Calculated properties

DFT (PBEsol) predicts that the (010) Na6ZnSn2 surface (space group C2/m, #12) (8.1 Å thick film) has a N(E) within ~0.2 eV of E_F of 0.397 states/eV per atom.
DFT (PBEsol) gives Al_Ir⁰ in CsCl-type IrAl (supercell size: 32 atoms) an average outward relaxation of the first-neighbor shell around the defect of 0.043 Å and a max. displacement of host atoms of 0.048 Å.
DFT-LDA gives Ta_Ti⁰ in TiTaCo6 (space group P4/mmm, #123) (supercell size: 32 atoms) an average outward relaxation of the first-neighbor shell around the defect of 0.022 Å and a max. displacement of host atoms of 0.023 Å.
DFT (PBE) predicts that ordered In0.5Ga0.5Sb (space group P3m1, #156) has an a-axis lattice constant of 4.531 Å, a c-axis lattice parameter of 7.479 Å, a density of 5.345 g/cm³, a mean nearest-neighbor separation of 2.745 Å and a minimum interatomic distance of 2.704 Å.
DFT (PBE) predicts that the (10-11) GeSb2Te4 surface (space group R-3m, #166) (3.7 Å thick film) has a vacuum work function of 4.56 eV.
DFT-LDA gives the (10-10) ordered CuGa0.5Al0.5O2 surface (space group P-3m1, #164) (7.6 Å thick film) a surface energy σ of 1.09 J m⁻².
PBE+D3(BJ) gives InGaSeTe (space group R3m) (remark: without LO-TO splitting) a highest optical phonon frequency at Γ of 246 cm-1.
DFT-LDA gives LaCu4Ni (space group Cmmm, #65) a theoretical band gap E_g of 0.00 eV.
DFT (PBE) predicts that a (110) slab of zircon (ZrSiO4) (4.6 Å thick film) has an ionisation energy of 7.78 eV.
WC predicts that a (10-10) film of MnSb (about 10 Å thick) has a theoretical band gap E_g of 0.00 eV.
DFT (PBEsol) predicts that AlBN2 (space group Cm, #8) has a theoretical band gap E_g of 2.06 eV.
r2SCAN meta-GGA gives P_Si (site 9 of 9) in ordered Sn0.25Si0.75 (space group P1, #1) (substitution level 1/18) a N(E) within ~0.4 eV of E_F of 0.169 states/eV per atom.
DFT (PBEsol) gives a thin film exposing the (100) face of FeCo2Ni2 (slab thickness of about 11 Å, indexed in the ordered cell, Co atoms nearest the surface replaced with Pt) a vacuum work function of 5.35 eV.
DFT (PBEsol) gives β-Co a magnetic moment per atom of 1.64 μB/atom. As measured, it has a saturation moment per atom of 1.7 μB (fcc, bulk phase value).
DFT (PBEsol) gives the (010) surface of TaIrSi (space group Pnma) (3.8 Å film) a vacuum work function of 4.79 eV.
DFT (PBEsol) gives the (11-20) YAlO3 surface (space group R-3c, #167) (10.5 Å thick film) an ionisation energy of 6.59 eV.